Simulation summary

According to r2SCAN ΔSCF on r2SCAN+rVV10 geometries, a C atom (in CH3; bonded to 3 H, and to Si of the surface) of reacted Pt(MeCp)Me3 (split into C8H13Pt (on Si) and CH3 (on Si)) on clean Si(100)-p(2×2) with buckled dimers (coverage = 0.85/nm2) (remark: not checked against measurements; other products may be lower) has a core-level C 1s binding-energy shift (relative to C bonded to 3 H and Pt in gaseous Pt(MeCp)Me3) of -0.18 eV.

According to RPBE//rev-vdW-DF2, CHNH on Al-terminated D0₂₃-ZrAl₃(110) (remark: the same calculation in rev-vdW-DF2 missed its lab check) has a formation energy w.r.t. CH₄(g) + NH₃(g) + H₂(g) of 1.70 eV.

According to r2SCAN+rVV10//rev-vdW-DF2, solid C12H28GeN2O2Se (SMILES CC1(C)C[N+](C)(C)[Ge-]2([Se-])([O]1)[O]C(C)(C)C[N+]2(C)C) (crystal of discrete molecules packed in P21/c, 4 f.u. in the primitive cell) (remark: the same calculation in rev-vdW-DF2 missed its lab check on differences between like compounds) has a sublimation energy excluding zero-point and thermal contributions of 123.9 kJ/mol and an approximate solid-to-gas enthalpy change at 298 K (static energy change − 2RT) of 118.9 kJ/mol.

At the r²SCAN level, an N dangling bond backed by three Ga, with the N replaced by Se, near the Si₃N₄/polar GaN interfaces (distance from interface 2 1.1 Å, within GaN, (0001̄) N-face in contact with Si₃N₄) (remark: one site in one model; the defect moves or rebonds away from this site; its depth differs with its charge; the same calculation in HSE06 missed its lab check) shows a trap energy E_T − E_V for the +2/0 transition, with respect to the GaN valence band of 0.81 eV.

According to r2SCAN+rVV10//rev-vdW-DF2, RuCl2(CO)3 adsorbed on Ru/Si-terminated CsCl-type RuSi(110) precovered with 16.5 Ru per nm² (0.97 nm² cell) (remark: the same calculation in rev-vdW-DF2 missed its lab check on clean surfaces; the program warned about an electronic state; an adsorbed state may be short-lived; it may split as it lands) has a binding energy to the surface (negative if bound) of -6.80 eV and a coverage-induced change in adsorption energy from the clean surface (positive if weaker) of -3.43 eV.

According to harmonic transition-state theory on rev-vdW-DF2, the reaction Ni(CH2CHCH2)2* → Ni(CH2CHCH2)(CH2CHCH)* + H* on Si-terminated NiSi2(111) precovered with 5.2 CH2CHCH2 per nm² (1.15 nm² cell) (remark: this method missed its lab check on clean surfaces' barriers; the layer has a lower arrangement that the search missed; the layer rearranges into a higher form than its reference, and a lower one may exist; the search may have missed a lower arrangement of the layer; any barrier to entering the layer is left out; may be too fast, as any rise to the separated fragments isn't counted) has a log10 of the reactive uptake coefficient at 300 °C, excluding site blocking by the layer of -16.3.

At the HSE06 on r2SCAN geometries level, a Ga atom (bonded to 5 O; 3.55 Å from the defect) at interstitial H (charge -1; as H on metal; nearest metals Ga at 1.5 Å, Ga at 2.7 Å, Ga at 2.8 Å, Ga at 3.2 Å and Zn at 3.4 Å) in amorphous Ga-Zn oxide (Ga:Zn = 5:1) (remark: such values missed their lab check; a learned potential made the glass; usually not the lowest form at this charge) shows a gallium-71 quadrupolar coupling C_Q of -26.6 MHz.

At the RPBE level, Zn_3 on clean Ta-terminated θ-TaN(0001) (without surface reaction) (remark: the same calculation in r2SCAN+rVV10 missed its lab check; the heaped form may be barely stable, or a saddle) shows a heaped or upright minus flat-lying energy difference of 1.08 eV.

According to r2SCAN+rVV10, HBr* on m-ZrO₂(001) fluorinated with 7.5 bridging F per nm² (adsorbed without dissociation, 0.93/nm²) (remark: not checked against measurements; at best metastable, as a reacted form is lower in r2SCAN+rVV10) has a ΔE_ads (negative means binding) of -0.58 eV.

At the HSE06 (relaxed in HSE06) level, V_O defect in amorphous In-Ga-Mg oxide, In/Ga/Mg = 1/1/1 (average over sites) (remark: a learned potential made the glass; probably too shallow; leaves out levels buried in the valence band, so may be too shallow) shows an ε_def − E_CBM (occupied Kohn-Sham level), q = 0 of -1.74 eV.

According to transition-state theory with Eckart tunneling on PBE0-D3(BJ)//ωB97X-D3(BJ), the gas-phase protolysis Ru(Me-amd)2(CO)2 + CH3CH(CH3)OH → Ru(CH3CH(CH3)O)(Me-amd)(CO)2 + HMe-amd (HMe-amd: N,N'-dimethylacetamidine, Me-amd: N,N'-dimethylacetamidinate) (remark: the same calculation in ωB97M-V missed its lab check on rates) has a log10(k_∞/cm³ molecule⁻¹ s⁻¹) at 100 °C of -24.0, a log10(k_∞/cm³ molecule⁻¹ s⁻¹) at 200 °C of -20.8, a log10(k_∞/cm³ molecule⁻¹ s⁻¹) at 300 °C of -19.6 and a log10(k_∞/cm³ molecule⁻¹ s⁻¹) at 400 °C of -19.1.

According to ωB97M-V//r2SCAN+rVV10, the reaction N2H4 → NHNH2* + H* (dissociative adsorption) on clean GaN(101̄0) (in-plane supercell area 0.99 nm²) (remark: not checked against measurements) has a ΔE_ads before reaction (negative if bound) of -2.07 eV, a product energy referenced to the separated reactants of -2.63 eV and a reaction energy at the most stable site found, from separated reactants to product of -3.14 eV.

According to RPBE, a Si dangling bond bonded to two O atoms and one Si atom near the interface between SiO₂ and Si(110) (1.4 Å into the amorphous SiO2 from interface 1, total charge 0, reaction: Si-Cl + H2O → Si-OH + HCl) (remark: one path at one site in one model; not checked against measurements) has a reaction energy, ΔE of -0.10 eV.

At the rev-vdW-DF2 level, gaseous Ru(C9H15O2)3 (C9H15O2 has SMILES CCCCC(C(C)=O)=C(C)[O-]) (from a hypothetical P1̄ polymorph, 2 formula units per primitive cell, isotypic with the Co analogue) shows a total dipole moment of 1.44 D.

According to rev-vdW-DF2, H loss from Si₃H₈* to form SiH₃SiHSiH₃* and H* on the Si-terminated (112) facet of tetragonal-phase WSi₂ already carrying 9.6 Si adatoms per nm² (slab cell with a surface area of 1.24 nm²) (remark: this method missed its lab check on clean surfaces' barriers) has an activation energy (E_a) relative to the adsorbed reactant state of 0.29 eV and a saddle-point energy with respect to the gaseous reactant of -0.50 eV.

At the HISS level, an O vacancy with added 2 H near the interface of SiO2 on the polar faces of 4H-SiC (5.0 Å into the amorphous SiO₂ from interface 1, the Si face (0001) of 4H-SiC against SiO₂) (remark: one site in one model; the passivant doesn't stay bonded at the defect; the same calculation in HSE06 missed its lab check) shows an E_t − E_v (+2/0), 4H-SiC of 0.08 eV.